## bare Cu(100) surface, recoil ejection of Cu from the surface, 25° off-normal (outward) kick at a random open azimuth to the topmost Cu with 8 Cu-Cu bonds to the surface, 6.872 eV, one trajectory, 1.01 nm² cell, 0 K
r²SCAN molecular dynamics results
remark: may be off, as the trajectory didn't conserve energy well
perpendicular kinetic energy E_⊥ of Cu at 12.98 fs: 5.24 eV
perpendicular kinetic energy E_⊥ of Cu at 25.57 fs: 4.63 eV
perpendicular kinetic energy E_⊥ of Cu at 38.93 fs: 3.99 eV
perpendicular kinetic energy E_⊥ of Cu at 55.57 fs: 3.18 eV
perpendicular kinetic energy E_⊥ of Cu at 73.52 fs: 2.39 eV
perpendicular kinetic energy E_⊥ of Cu at 92.99 fs: 1.70 eV